Computed values

[r²SCAN+rVV10] AuRuF₆ (R3̄) (remark: not the ground state): energy of formation = -1.60 eV per atom
[PBEsol] CdRb₂GeSe₄ (I4̄2m): energy of formation = -0.78 eV per atom
[HSE06] AlGaCuHf (Pmmm) (remark: doubtful: it includes the strain energy of another functional's geometry): energy of formation = -0.42 eV per atom
[r²SCAN] ordered KNa₀.₅Li₀.₅S₀.₅Se₀.₅ (Pmm2): energy of formation = -1.33 eV per atom
[OFR2] AlMn₂Si (I4mm): energy of formation = -0.24 eV per atom
[HSE06] NbZrC (P6̄2m) (remark: doubtful: it includes the strain energy of another functional's geometry): energy of formation = -0.14 eV per atom
[PBEsol] BaLaCuS4 (I4mm): energy of formation = -1.47 eV per atom
[optB88-vdW] Sn3S2Se4 (P3m1) (remark: doubtful: it includes the strain energy of another functional's geometry): energy of formation = -0.38 eV per atom
[rMS-RPBEl] Ni₂Si₃ (P6₃/mmc): energy of formation = -0.37 eV per atom
[r²SCAN+D3(BJ)] GaAl4Sb5 (I-4) (remark: doubtful: it includes the strain energy of another functional's geometry): energy of formation = -0.22 eV per atom
[SevenNet-0 (machine-learned potential)] Cd₂SrN₂ (P3̄m1): energy of formation = -0.03 eV per atom
[r²SCAN] Ca₂Sr₃BaO₆ (C2/m): energy of formation = -2.97 eV per atom
[r²SCAN] B₃P₂Sb (P3m1): energy of formation = -0.06 eV per atom
[r²SCAN] TiTa₄C₂N₃ (P3m1): energy of formation = -0.97 eV per atom
[LDA] ordered Cd₀.₆Hg₀.₄S₀.₄Te₀.₆ (Imm2): energy of formation = -0.35 eV per atom
[HSE06] NiPdZn5 (P4/mmm) (remark: doubtful: it includes the strain energy of another functional's geometry): energy of formation = -0.24 eV per atom
[r²SCAN+D3(BJ)-ATM] BaAlInSe2Te2 (Ama2): energy of formation = -1.17 eV per atom
[HSE06] Y₆C₂NO₃ (C2/m): energy of formation = -2.09 eV per atom
[r²SCAN] Ti3N (P6322): energy of formation = -1.09 eV per atom
[MS0] Fr₂GeCl₄ (I4/mmm): energy of formation = -1.59 eV per atom
[PBEsol] K2PtS2 (Cmc21): energy of formation = -0.96 eV per atom
[SCAN+rVV10] CrYO₃ (R3̄c) (remark: not the ground state): energy of formation = -3.28 eV per atom
[r²SCAN+D3(BJ)-ATM] Ba2AlTaO6 (Fm-3m): energy of formation = -3.34 eV per atom
[r²SCAN+D3(BJ)-ATM] Cs3BO3 (P63/m) (remark: doubtful: it includes the strain energy of another functional's geometry): energy of formation = -2.07 eV per atom